Computed values

| Formula | Space group | System | Functional | Result |
|---|---|---|---|---|
| HfIr$_{2}$Au | P4/mmm | - | DFT-r2SCAN | Ir quadrupolar coupling constant C$_{Q}$ (absolute value) 169 MHz; Ir NQR frequency ν$_{NQR}$ (highest line) 84.7 MHz; zz component of the Au electric-field-gradient tensor in its principal axis system -3.59 ×10²¹ V/m²; gold electric field gradient (EFG) asymmetry parameter 0.00; Au quadrupolar coupling constant C$_{Q}$ (absolute value) 47.5 MHz; Au NQR frequency ν$_{NQR}$ (highest line) 23.7 MHz |
| LiAu$_{2}$Zn$_{2}$ | C2/m | - | DFT-r2SCAN | zz component of the Au electric-field-gradient tensor in its principal axis system -8.80 ×10²¹ V/m²; gold electric field gradient (EFG) asymmetry parameter 0.04 |
| HfZr$_{3}$O$_{8}$ | P1 | O$_\text{i}$ defect, in the growth that favours it most | r²SCAN with HSE06 band edges | formation energy at the VBM for charge state +2 0.92 eV |
| Al1 Ca2 S5 Sc1 | Cmc2₁ | - | DFT-r2SCAN | single-axis rms displacement u$_{rms}$ (Ca, 0 K) 0.057 Å; single-axis rms displacement u$_{rms}$ (Sc, 0 K) 0.047 Å; single-axis rms displacement u$_{rms}$ (Al, 0 K) 0.052 Å; single-axis rms displacement u$_{rms}$ (S, 0 K) 0.052 Å |
| HgInPSe | R3m | - | HSE06+SOC | undoped thermopower S at 300 K with relaxation time inversely proportional to the DOS -929 uV/K; undoped thermopower S at 600 K with relaxation time inversely proportional to the DOS -455 uV/K; undoped thermopower S at 900 K with relaxation time inversely proportional to the DOS -293 uV/K |
| FeCo$_{4}$Pt$_{3}$ | Immm | - | r²SCAN+SOC | μ$_{orb}$ of Fe (spins ∥ a) 0.076 μB; m$_{orb}$(Fe) for M ∥ b 0.085 μB |
| MnZrI$_{6}$ | P$\bar{3}$1c | - | r²SCAN+SOC | m$_{L}$(Mn) with spins along the c direction 0.029 μB; m$_{orb}$(Mn) for M ∥ [1 $\bar{1}$ 0] 0.027 μB |
| theta-aluminium fluoride | - | Cl$_\text{F}$ defect, site 8j at 0.12 0.12 0.09, in the growth that favours it most | r²SCAN with HSE06 band edges | formation energy at the VBM for charge state 0 0.23 eV |
| Rb8I3Cl4 | C2/m | - | DFT-HSE06 | computed band gap E$_{g}$ 0.52 eV |
| CaIrAl$_{4}$ | Pmma | 193Ir Mössbauer parameters | DFT-r2SCAN | quadrupole splitting ΔE$_{Q}$ of Ir -1.09 mm/s; zz component of the Ir electric-field-gradient tensor in its principal axis system -6.72 ×10²¹ V/m²; iridium electric field gradient (EFG) asymmetry parameter 0.58 |
| Mg$_{8}$Ir$_{2}$In | Cm | - | DFT-r2SCAN | zz component of the Ir electric-field-gradient tensor in its principal axis system 4.99 ×10²¹ V/m²; iridium electric field gradient (EFG) asymmetry parameter 0.61; Ir quadrupolar coupling constant C$_{Q}$ (absolute value) 98.5 MHz; Ir NQR frequency ν$_{NQR}$ (highest line) 52.2 MHz |
| NiRh3Pt4 | C2/m | - | r²SCAN+SOC | anisotropy field 17 T |